With r2SCAN+U, we obtain for Mg2Cr3O8 (space group P-1) an electron effective mass mn* (density of states) of 4.0 m₀, a conduction-band effective DOS at room temperature of 2e+20 per cm³, an energy difference from the first conduction band to the next with the same spin of 0.05 eV, a separation between Ec↑ and Ec↓ of 1.60 eV, a mh of 3.1 m₀ and a hole density-of-states effective mass of 2.7 m₀.
Calculations on ScBi2Na3S6 (space group C2/m) with DFT (r2SCAN) yield an electron effective mass mn* (density of states) of 1.3 m₀, a conduction-band effective DOS at room temperature of 3.8e+19 per cm³, an energy offset of the second conduction band from the first of 0.53 eV, a mh of 0.58 m₀, a hole density-of-states effective mass of 1.1 m₀ and an effective valence band density of states (300 K) of 2.8e+19 per cm³.
Calculations on potassium azidotetrazolate (space group P2_1/c) with DFT (r2SCAN) yield an electron effective mass mn* (density of states) of 7.3 m₀, a conduction-band effective DOS at room temperature of 4.9e+20 per cm³, an energy offset of the second conduction band from the first of 0.00 eV, a hole density-of-states effective mass of 29 m₀, an effective valence band density of states (300 K) of 4e+21 per cm³ and a splitting of the top two valence bands of 0.00 eV.
With DFT (r2SCAN), we obtain for BaZn3C4O12 (space group R32) an electron effective mass mn* (density of states) of 1.8 m₀, a conduction-band effective DOS at room temperature of 6.1e+19 per cm³, an energy offset of the second conduction band from the first of 0.67 eV, a mh of 3.5 m₀, a hole density-of-states effective mass of 3.6 m₀ and an effective valence band density of states (300 K) of 1.7e+20 per cm³.
Calculations on C6H12PN3S (space group R3m) with r2SCAN+rVV10 yield an electron effective mass mn* (density of states) of 2.3 m₀, a conduction-band effective DOS at room temperature of 8.9e+19 per cm³, an energy offset of the second conduction band from the first of 0.35 eV, a mh of 3.0 m₀, a hole density-of-states effective mass of 4.9 m₀ and an effective valence band density of states (300 K) of 2.7e+20 per cm³.
Calculations on C20H16Cl2O4S2 (space group P-1) with r2SCAN+rVV10 yield an electron effective mass mn* (density of states) of 11 m₀, a conduction-band effective DOS at room temperature of 9.5e+20 per cm³, an energy offset of the second conduction band from the first of 0.49 eV, a mh of 3.1 m₀, a hole density-of-states effective mass of 4.8 m₀ and an effective valence band density of states (300 K) of 2.6e+20 per cm³.
With r2SCAN+rVV10, we obtain for Rb2Na2SeS (space group P4mm) an electron effective mass mn* (density of states) of 0.28 m₀, a conduction-band effective DOS at room temperature of 3.7e+18 per cm³, an energy offset of the second conduction band from the first of 1.11 eV, a mh of 2.1 m₀, a hole density-of-states effective mass of 4.0 m₀ and an effective valence band density of states (300 K) of 2e+20 per cm³.
With DFT (r2SCAN), we obtain for UScYO6 (space group P-31c) an electron effective mass mn* (density of states) of 47 m₀, a conduction-band effective DOS at room temperature of 8.1e+21 per cm³, an energy offset of the second conduction band from the first of 0.00 eV, a mh of 2.3 m₀, a hole density-of-states effective mass of 2.4 m₀ and an effective valence band density of states (300 K) of 9.2e+19 per cm³.